Computed values

An O atom (neighbours In at 2.12 Å (which has 5 O), In at 2.14 Å (5 O), Zn at 2.15 Å (4 O), In at 2.19 Å (5 O); 2.6 Å from the defect) at an O vacancy with one H 3.6 Å away (charge -1; as H on metal; the missing O was bonded to 1 In and 3 Zn; the metals nearest to the vacant site are In at 2.0 Å, Zn at 2.1 Å, In at 2.4 Å, In at 2.6 Å and Zn at 3.1 Å) in amorphous In-Zn-O with In:Zn = 1:1 was studied in LAK on r2SCAN geometries (remark: such values missed their lab check; a learned potential made the glass; it may ionize in a larger cell; metals trap two of the electrons, and in HSE06 such forms are almost never as stable as charge +1), where its C_Q(¹⁷O) equals 2.80 MHz and its ηQ equals 0.86.
An O atom (bonded to 1 In and 2 Ga at 1.85 to 2.13 Å) in amorphous In-Ga-Zn oxide (In:Ga:Zn = 1:4:1) (defect-free, quenched sample 4) was studied in LAK on r2SCAN geometries (remark: such values missed their lab check; a learned potential made the glass), where its C_Q(¹⁷O) equals 5.05 MHz.
An O atom (bonded to 3 Ga; 3.97 Å from the defect) at interstitial H (charge -1; as H on metal; nearest metals Ga at 1.5 Å, Zn at 2.0 Å, Ga at 3.0 Å, Ga at 3.3 Å and Ga at 3.3 Å) in amorphous Ga-Zn-O with Ga:Zn = 5:1 was studied in HSE06 on r2SCAN geometries (remark: such values missed their lab check; a learned potential made the glass; usually not the lowest form at this charge; includes a lasting rearrangement of the glass), where its C_Q(¹⁷O) equals 5.54 MHz.
An O atom (bonded to 1 Ga and 2 Zn; to 1 Ga and 3 Zn without the defect; 2.64 Å from the defect) at an O vacancy holding one H (charge -1; as H on metal; the missing O was bonded to 4 Zn; nearest metals Zn at 1.6 Å, Zn at 1.8 Å, Zn at 2.1 Å, Zn at 2.3 Å and Zn at 3.1 Å) in amorphous Ga-Zn-O with Ga:Zn = 1:5 was studied in HSE06 on r2SCAN geometries (remark: such values missed their lab check; a learned potential made the glass; it may ionize in a larger cell; metals trap two of the electrons, and in HSE06 such forms are almost never as stable as charge +1), where its C_Q(¹⁷O) equals 4.89 MHz.
Within r2SCAN with semicore states, an O atom (bonded to 2 In and 2 Zn at 1.90 to 2.25 Å) in amorphous In-Zn oxide (In:Zn = 2:1) (defect-free, quenched sample 7) (remark: such values missed their lab check; a learned potential made the glass) is found to have a C_Q(¹⁷O) of 1.74 MHz.
Within HSE06 on r2SCAN geometries, an O atom (bonded to 1 Ga and 3 Zn; 3.59 Å from the defect) at interstitial H (charge -1; as a hydroxyl; nearest metals Zn at 2.6 Å, Ga at 2.7 Å, In at 2.7 Å, In at 2.7 Å and Zn at 3.1 Å) in In-Ga-Zn oxide (amorphous, 2:1:1 metal atomic ratio) (remark: such values missed their lab check; a learned potential made the glass; it may ionize in a larger cell; metals trap two of the electrons, and in HSE06 such forms are almost never as stable as charge +1) is found to have a C_Q(¹⁷O) of -2.36 MHz.
Within LAK on r2SCAN geometries, an O atom (bonded to 4 In at 2.07 to 2.28 Å) in In-Ga-Zn oxide (amorphous, 3:1:1 metal atomic ratio) (pristine, quenched model 8) (remark: such values missed their lab check; a learned potential made the glass) is found to have a C_Q(¹⁷O) of -2.58 MHz.
An O atom (bonded to 3 In and 1 Zn at 2.05 to 2.26 Å) in amorphous In-Ga-Zn oxide (In:Ga:Zn = 10:1:1) (defect-free, quenched sample 7) was studied in LAK on r2SCAN geometries (remark: such values missed their lab check; a learned potential made the glass), where its C_Q(¹⁷O) equals -1.39 MHz.
Within LAK on r2SCAN geometries, an O atom (bonded to 1 In, 1 Ga and 1 Zn at 1.85 to 2.16 Å) in amorphous In-Ga-Zn oxide (In:Ga:Zn = 2:1:3) (defect-free, quenched sample 5) (remark: such values missed their lab check; a learned potential made the glass) is found to have a C_Q(¹⁷O) of 4.79 MHz.
An O atom (bonded to 1 Ga and 3 Zn; 3.40 Å from the defect) at an O vacancy (charge 0; the missing O was bonded to 4 Zn; nearest metals Zn at 1.8 Å, Zn at 1.8 Å, Zn at 1.9 Å, Zn at 3.0 Å and Ga at 3.3 Å) in amorphous Ga-Zn-O with Ga:Zn = 1:1 was studied in HSE06 on r2SCAN geometries (remark: such values missed their lab check; a learned potential made the glass; the sign means little, as η is near 1), where its C_Q(¹⁷O) equals -2.43 MHz.
Within LAK on r2SCAN geometries, an O atom (bonded to 1 Ga and 2 Zn; 1.72 Å from the defect) at interstitial H (charge -1; as a hydroxyl; nearest metals Ga at 2.4 Å, Ga at 2.5 Å, Zn at 2.8 Å, Ga at 2.8 Å and Zn at 3.3 Å) in amorphous Ga-Zn oxide (Ga:Zn = 1:2) (remark: such values missed their lab check; a learned potential made the glass; it may ionize in a larger cell; metals trap two of the electrons, and in HSE06 such forms are almost never as stable as charge +1; includes a lasting rearrangement of the glass; the sign means little, as η is near 1) is found to have a C_Q(¹⁷O) of -2.62 MHz.
Within LAK on r2SCAN geometries, an O atom (bonded to 2 Ga and 2 Zn; 3.16 Å from the defect) at an O vacancy holding one H (charge +1; as H on metal; the missing O was bonded to 1 Ga and 3 Zn; nearest metals Zn at 1.9 Å, Zn at 1.9 Å, Ga at 2.4 Å, Zn at 3.0 Å and Ga at 3.4 Å) in In-Ga-Zn oxide (amorphous, 1:3:2 metal atomic ratio) (remark: such values missed their lab check; a learned potential made the glass) is found to have a C_Q(¹⁷O) of -2.50 MHz.
An O atom (bonded to 1 In and 2 Zn at 1.92 to 2.07 Å) in amorphous In-Ga-Zn oxide (In:Ga:Zn = 1:1:4) (defect-free, quenched sample 6) was studied in LAK on r2SCAN geometries (remark: such values missed their lab check; a learned potential made the glass; the sign means little, as η is near 1), where its C_Q(¹⁷O) equals 2.58 MHz.
Within DFT-r2SCAN, an O atom (bonded to 1 In, 1 Ga and 1 Zn; 3.03 Å from the defect) at interstitial H (charge -1; as a hydroxyl; nearest metals Zn at 2.4 Å, In at 2.7 Å, In at 2.8 Å, In at 2.8 Å and Ga at 3.4 Å) in amorphous In-Ga-Zn oxide (In:Ga:Zn = 4:2:3) (remark: such values missed their lab check; a learned potential made the glass; it may ionize in a larger cell; metals trap two of the electrons, and in HSE06 such forms are almost never as stable as charge +1; includes a lasting rearrangement of the glass) is found to have a C_Q(¹⁷O) of 2.99 MHz and a ηQ of 0.62.
Within DFT-r2SCAN, an O atom (bonded to 2 In and 2 Zn; 3.04 Å from the defect) at an O vacancy holding one H (charge -1; as H on metal; the missing O was bonded to 1 In, 1 Ga and 2 Zn; nearest metals Ga at 2.0 Å, Zn at 2.1 Å, Zn at 2.1 Å, In at 2.5 Å and Ga at 3.3 Å) in In-Ga-Zn oxide (amorphous, 3:1:2 metal atomic ratio) (remark: such values missed their lab check; a learned potential made the glass; it may ionize in a larger cell; metals trap two of the electrons, and in HSE06 such forms are almost never as stable as charge +1) is found to have a C_Q(¹⁷O) of -1.67 MHz and a ηQ of 0.74.
Within DFT-r2SCAN, an O atom (bonded to 2 In and 1 Ga; 2.54 Å from the defect) at interstitial H (charge -1; as H on metal; nearest metals In at 1.8 Å, In at 2.1 Å, Ga at 2.7 Å, In at 3.2 Å and Ga at 3.4 Å) in amorphous In-Ga oxide (In:Ga = 1:1) (remark: such values missed their lab check; a learned potential made the glass; usually not the lowest form at this charge; includes a lasting rearrangement of the glass) is found to have a C_Q(¹⁷O) of 4.75 MHz and a ηQ of 0.32.
An O atom (bonded to 3 In and 1 Ga; 3.43 Å from the defect) at an O vacancy holding one H (charge -1; as H on metal; the missing O was bonded to 3 In and 1 Ga; nearest metals In at 1.9 Å, In at 2.0 Å, Ga at 2.1 Å, In at 2.7 Å and Ga at 3.7 Å) in amorphous In-Ga-O with In:Ga = 3:1 was studied in HSE06 on r2SCAN geometries (remark: such values missed their lab check; a learned potential made the glass; it may ionize in a larger cell; metals trap two of the electrons, and in HSE06 such forms are almost never as stable as charge +1), where its C_Q(¹⁷O) equals 1.70 MHz.
An O atom (bonded to 1 In and 2 Ga at 1.88 to 2.21 Å) in In-Ga-Zn oxide (amorphous, 3:2:1 metal atomic ratio) (pristine, quenched model 6) was studied in LAK on r2SCAN geometries (remark: such values missed their lab check; a learned potential made the glass), where its C_Q(¹⁷O) equals 4.83 MHz.
Within LAK on r2SCAN geometries, an O atom (bonded to 3 Ga at 1.91 to 1.98 Å) in amorphous Ga2O3 (defect-free, quenched sample 6) (remark: such values missed their lab check; a learned potential made the glass) is found to have a C_Q(¹⁷O) of 3.55 MHz.
An O atom (bonded to 1 In, 1 Ga and 1 Zn; 2.76 Å from the defect) at an O vacancy with one H 3.6 Å away (charge -1; as H on metal; the missing O was bonded to 2 In and 1 Ga; the metals nearest to the vacant site are Zn at 1.5 Å, In at 1.9 Å, Zn at 2.1 Å, Zn at 2.6 Å and Ga at 3.0 Å) in InGaZnO4 quenched into the amorphous state at 270 K ps⁻¹ was studied in LAK on r2SCAN geometries (remark: such values missed their lab check; a learned potential made the glass; metals trap two of the electrons, and in HSE06 such forms are almost never as stable as charge +1; includes a lasting rearrangement of the glass), where its C_Q(¹⁷O) equals 5.82 MHz.
Within DFT-r2SCAN, an O atom (bonded to 4 In; 2.97 Å from the defect) at an O vacancy holding two H (charge 0; as two H on metals; the missing O was bonded to 3 In; nearest metals In at 1.8 Å, In at 2.2 Å, In at 2.3 Å, In at 3.1 Å and In at 3.3 Å) in amorphous In-Zn-O with In:Zn = 5:1 (remark: such values missed their lab check; a learned potential made the glass; includes a lasting rearrangement of the glass) is found to have a C_Q(¹⁷O) of -3.03 MHz and a ηQ of 0.60.
An O atom (bonded to 4 In; 3.22 Å from the defect) at an O vacancy (charge +2; the missing O was bonded to 4 In; nearest metals In at 2.5 Å, In at 2.5 Å, In at 2.5 Å, In at 2.7 Å and In at 3.5 Å) in In2O3 in the amorphous state was studied in HSE06 on r2SCAN geometries (remark: such values missed their lab check; a learned potential made the glass), where its C_Q(¹⁷O) equals 2.21 MHz.
An O atom (bonded to 2 Ga and 1 Zn; 2.35 Å from the defect) at an O vacancy with one H 3.3 Å away (charge -1; as H on metal; the missing O was bonded to 2 Ga and 1 Zn; the metals nearest to the vacant site are In at 1.5 Å, Ga at 1.8 Å, Zn at 2.1 Å, In at 3.2 Å and Ga at 3.3 Å) in amorphous In-Ga-Zn oxide (In:Ga:Zn = 1:2:1) was studied in HSE06 on r2SCAN geometries (remark: such values missed their lab check; a learned potential made the glass; metals trap two of the electrons, and in HSE06 such forms are almost never as stable as charge +1), where its C_Q(¹⁷O) equals 5.58 MHz.
An O atom (bonded to 3 In and 1 Zn; 3.24 Å from the defect) at an O vacancy (charge 0; the missing O was bonded to 2 In and 2 Zn; nearest metals In at 1.2 Å, Zn at 2.0 Å, In at 2.5 Å, Zn at 2.7 Å and Zn at 3.6 Å) in amorphous In-Zn oxide (In:Zn = 1:5) was studied in LAK on r2SCAN geometries (remark: such values missed their lab check; a learned potential made the glass), where its C_Q(¹⁷O) equals -2.29 MHz.
Within DFT-r2SCAN, an O atom (bonded to 1 Ga and 2 Zn; 2.62 Å from the defect) at an O vacancy holding two H (charge +2; as one H on metal and a hydroxyl; the missing O was bonded to 1 Ga and 3 Zn; nearest metals Ga at 1.6 Å, Zn at 2.1 Å, Zn at 2.1 Å, Zn at 2.6 Å and In at 3.4 Å) in In-Ga-Zn oxide (amorphous, 1:3:6 metal atomic ratio) (remark: such values missed their lab check; a learned potential made the glass) is found to have a C_Q(¹⁷O) of -4.82 MHz and a ηQ of 0.87.
An O atom (bonded to 1 In and 2 Ga; 3.74 Å from the defect) at interstitial H (charge +1; as a hydroxyl; nearest metals Ga at 2.4 Å, Ga at 2.5 Å, Ga at 2.6 Å, In at 2.8 Å and Ga at 2.8 Å) in amorphous In-Ga-O with In:Ga = 1:5 was studied in HSE06 on r2SCAN geometries (remark: such values missed their lab check; a learned potential made the glass), where its C_Q(¹⁷O) equals 5.29 MHz.
An O atom (bonded to 1 In and 3 Zn; 2.78 Å from the defect) at an O vacancy holding one H (charge +1; as H on metal; the missing O was bonded to 1 Ga and 3 Zn; nearest metals Zn at 2.0 Å, Zn at 2.2 Å, Ga at 2.3 Å, Zn at 2.7 Å and Zn at 3.3 Å) in amorphous In-Ga-Zn oxide (In:Ga:Zn = 2:1:2) was studied in HSE06 on r2SCAN geometries (remark: such values missed their lab check; a learned potential made the glass; the sign means little, as η is near 1), where its C_Q(¹⁷O) equals -3.09 MHz.
Within r2SCAN with semicore states, an O atom (bonded to 3 In and 1 Zn at 2.11 to 2.21 Å) in In-Ga-Zn oxide (amorphous, 4:1:1 metal atomic ratio) (pristine, quenched model 7) (remark: such values missed their lab check; a learned potential made the glass) is found to have a C_Q(¹⁷O) of 2.57 MHz.
Within r2SCAN with semicore states, an O atom (bonded to 3 Ga and 1 Zn at 1.88 to 2.28 Å) in amorphous Ga-Zn oxide (Ga:Zn = 2:1) (defect-free, quenched sample 5) (remark: such values missed their lab check; a learned potential made the glass) is found to have a C_Q(¹⁷O) of -3.45 MHz.
Within HSE06 on r2SCAN geometries, an O atom (bonded to 3 In and 1 Zn; 2.91 Å from the defect) at an O vacancy with one H 3.3 Å away (charge -1; as H on metal; the missing O was bonded to 2 In and 2 Zn; the metals nearest to the vacant site are In at 1.6 Å, Zn at 1.8 Å, Zn at 2.0 Å, Zn at 2.3 Å and Zn at 3.6 Å) in In-Ga-Zn oxide (amorphous, 5:1:6 metal atomic ratio) (remark: such values missed their lab check; a learned potential made the glass; it may ionize in a larger cell; metals trap two of the electrons, and in HSE06 such forms are almost never as stable as charge +1) is found to have a C_Q(¹⁷O) of -1.45 MHz.
An O atom (bonded to 2 In and 2 Zn; 3.86 Å from the defect) at an O vacancy (charge +2; the missing O was bonded to 1 In and 3 Zn; nearest metals Zn at 2.5 Å, In at 2.8 Å, Zn at 2.9 Å, Zn at 3.0 Å and Zn at 3.1 Å) in amorphous In-Zn-O with In:Zn = 1:2 was studied in HSE06 on r2SCAN geometries (remark: such values missed their lab check; a learned potential made the glass), where its C_Q(¹⁷O) equals -2.58 MHz.
Within HSE06 on r2SCAN geometries, an O atom (bonded to 1 In and 2 Ga; 2.69 Å from the defect) at interstitial H (charge -1; as H on metal; nearest metals In at 1.8 Å, Ga at 1.9 Å, Ga at 2.6 Å, In at 2.7 Å and Ga at 3.2 Å) in amorphous In-Ga-O with In:Ga = 1:2 (remark: such values missed their lab check; a learned potential made the glass; usually not the lowest form at this charge) is found to have a C_Q(¹⁷O) of 5.53 MHz.